Simulation summary

intermetallic MnNi6Zn [P4/mmm, no. 123] by DFT (LDA) -> magnetization M 0.51 μ_B/atom
intermetallic Fe5Co5PtNi [Imm2, no. 44], +1% biaxial strain in (001), no Poisson relaxation by DFT-PBEsol -> electronic density of states near the Fermi level (within about 0.4 eV) 0.864 states/eV per atom, electron spin polarization in an energy window around EF -60.24 %, largest atomic spin magnetic moment 2.906 μ_B, average in-plane stress (tensile positive) 4.271 GPa